First-principles data

Formula	Symmetry	Functional	Magnetic moment [μB per atom]
N2SeSr2	I41/amd	DFT (r2SCAN)	0.0